Computed values

KNpO4 (P21/c) by r2SCAN shifted to the HSE06 gap + spin-orbit coupling → absorption threshold for vertical transitions at α = 1 μm⁻¹ 2.99 eV, calculated blueshift of the absorption onset from the bandgap 0.12 eV, absorption threshold for vertical transitions at α = 10 μm⁻¹ 3.68 eV, optical absorption coefficient for vertical transitions at a wavelength of 589 nm 0.00 per μm, ideal PCE at 0.5 μm absorber thickness (direct transitions only) 4.8 %
monoclinic Ba3P3N7 (P2/c) by r2SCAN shifted to the HSE06 gap → absorption threshold for vertical transitions at α = 1 μm⁻¹ 4.10 eV, calculated blueshift of the absorption onset from the bandgap 0.18 eV, absorption threshold for vertical transitions at α = 10 μm⁻¹ 4.90 eV, optical absorption coefficient for vertical transitions at a wavelength of 589 nm 0.00 per μm, ideal PCE at 0.5 μm absorber thickness (direct transitions only) 0.0 %
C10H19NO6 (P1) by r2SCAN+rVV10 shifted to the HSE06 gap → absorption threshold for vertical transitions at α = 1 μm⁻¹ 6.80 eV, calculated blueshift of the absorption onset from the bandgap 0.09 eV, absorption threshold for vertical transitions at α = 10 μm⁻¹ 7.07 eV, optical absorption coefficient for vertical transitions at a wavelength of 589 nm 0.00 per μm, ideal PCE at 0.5 μm absorber thickness (direct transitions only) 0.0 %
triclinic C5H16Cl2MgO9P2 (P-1) by r2SCAN+rVV10 shifted to the HSE06 gap → absorption threshold for vertical transitions at α = 1 μm⁻¹ 6.66 eV, calculated blueshift of the absorption onset from the bandgap 0.40 eV, absorption threshold for vertical transitions at α = 10 μm⁻¹ 7.32 eV, optical absorption coefficient for vertical transitions at a wavelength of 589 nm 0.00 per μm, ideal PCE at 0.5 μm absorber thickness (direct transitions only) 0.0 %
orthorhombic TaLi2RbSe4 (Ama2) by r2SCAN+rVV10 shifted to the HSE06 gap → absorption threshold for vertical transitions at α = 1 μm⁻¹ 3.21 eV, calculated blueshift of the absorption onset from the bandgap 0.25 eV, absorption threshold for vertical transitions at α = 10 μm⁻¹ 3.46 eV, optical absorption coefficient for vertical transitions at a wavelength of 589 nm 0.00 per μm, ideal PCE at 0.5 μm absorber thickness (direct transitions only) 2.6 %
Pr3SbO7 (Cmcm) by r2SCAN shifted to the HSE06 gap (remark: 4f levels left out) → absorption threshold for vertical transitions at α = 1 μm⁻¹ 5.08 eV, calculated blueshift of the absorption onset from the bandgap 0.53 eV, absorption threshold for vertical transitions at α = 10 μm⁻¹ 5.87 eV, optical absorption coefficient for vertical transitions at a wavelength of 589 nm 0.00 per μm, ideal PCE at 0.5 μm absorber thickness (direct transitions only) 0.0 %
Rb4Ge3B6O17 (Cc) by r2SCAN shifted to the HSE06 gap → absorption threshold for vertical transitions at α = 1 μm⁻¹ 6.65 eV, calculated blueshift of the absorption onset from the bandgap 0.71 eV, absorption threshold for vertical transitions at α = 10 μm⁻¹ 7.48 eV, optical absorption coefficient for vertical transitions at a wavelength of 589 nm 0.00 per μm, ideal PCE at 0.5 μm absorber thickness (direct transitions only) 0.0 %
monoclinic Bi2AgCsO4 (C2/m) by r2SCAN+rVV10 shifted to the HSE06 gap → absorption threshold for vertical transitions at α = 1 μm⁻¹ 3.23 eV, calculated blueshift of the absorption onset from the bandgap 0.27 eV, absorption threshold for vertical transitions at α = 10 μm⁻¹ 4.13 eV, optical absorption coefficient for vertical transitions at a wavelength of 589 nm 0.00 per μm, ideal PCE at 0.5 μm absorber thickness (direct transitions only) 2.4 %
monoclinic Ca2V2O9 (C2/c) by r2SCAN shifted to the HSE06 gap → absorption threshold for vertical transitions at α = 1 μm⁻¹ 4.29 eV, calculated blueshift of the absorption onset from the bandgap 0.19 eV, absorption threshold for vertical transitions at α = 10 μm⁻¹ 5.51 eV, optical absorption coefficient for vertical transitions at a wavelength of 589 nm 0.00 per μm, ideal PCE at 0.5 μm absorber thickness (direct transitions only) 0.0 %
triclinic C15H13Cl2NO2 (P-1) by r2SCAN+rVV10 shifted to the HSE06 gap → absorption threshold for vertical transitions at α = 1 μm⁻¹ 4.07 eV, calculated blueshift of the absorption onset from the bandgap 0.08 eV, absorption threshold for vertical transitions at α = 10 μm⁻¹ 4.26 eV, optical absorption coefficient for vertical transitions at a wavelength of 589 nm 0.00 per μm, ideal PCE at 0.5 μm absorber thickness (direct transitions only) 0.0 %
KHIBr (Pm) by r2SCAN shifted to the HSE06 gap + spin-orbit coupling → absorption threshold for vertical transitions at α = 1 μm⁻¹ 4.72 eV, calculated blueshift of the absorption onset from the bandgap 0.09 eV, absorption threshold for vertical transitions at α = 10 μm⁻¹ 4.99 eV, optical absorption coefficient for vertical transitions at a wavelength of 589 nm 0.00 per μm, ideal PCE at 0.5 μm absorber thickness (direct transitions only) 0.0 %
monoclinic GaAgBa2S4 (P21/c) by r2SCAN+rVV10 shifted to the HSE06 gap → absorption threshold for vertical transitions at α = 1 μm⁻¹ 3.14 eV, calculated blueshift of the absorption onset from the bandgap 0.17 eV, absorption threshold for vertical transitions at α = 10 μm⁻¹ 3.70 eV, optical absorption coefficient for vertical transitions at a wavelength of 589 nm 0.00 per μm, ideal PCE at 0.5 μm absorber thickness (direct transitions only) 3.3 %
rhombohedral NiCdLi2F6 (R3) by r2SCAN+U shifted to the HSE06 gap → absorption threshold for vertical transitions at α = 1 μm⁻¹ 6.31 eV, calculated blueshift of the absorption onset from the bandgap 0.78 eV, absorption threshold for vertical transitions at α = 10 μm⁻¹ 7.43 eV, optical absorption coefficient for vertical transitions at a wavelength of 589 nm 0.00 per μm, ideal PCE at 0.5 μm absorber thickness (direct transitions only) 0.0 %
rhombohedral BiAgSr3O6 (R-3c) by r2SCAN shifted to the HSE06 gap → absorption threshold for vertical transitions at α = 1 μm⁻¹ 3.35 eV, calculated blueshift of the absorption onset from the bandgap 0.76 eV, absorption threshold for vertical transitions at α = 10 μm⁻¹ 4.25 eV, optical absorption coefficient for vertical transitions at a wavelength of 589 nm 0.00 per μm, ideal PCE at 0.5 μm absorber thickness (direct transitions only) 3.3 %
monoclinic C19H15NOS2 (P21) by r2SCAN+rVV10 shifted to the HSE06 gap → absorption threshold for vertical transitions at α = 1 μm⁻¹ 4.13 eV, calculated blueshift of the absorption onset from the bandgap 0.08 eV, absorption threshold for vertical transitions at α = 10 μm⁻¹ 4.83 eV, optical absorption coefficient for vertical transitions at a wavelength of 589 nm 0.00 per μm, ideal PCE at 0.5 μm absorber thickness (direct transitions only) 0.0 %
orthorhombic RbGeB3O7 (Pna21) by r2SCAN shifted to the HSE06 gap → absorption threshold for vertical transitions at α = 1 μm⁻¹ 7.32 eV, calculated blueshift of the absorption onset from the bandgap 0.62 eV, absorption threshold for vertical transitions at α = 10 μm⁻¹ 7.97 eV, optical absorption coefficient for vertical transitions at a wavelength of 589 nm 0.00 per μm, ideal PCE at 0.5 μm absorber thickness (direct transitions only) 0.0 %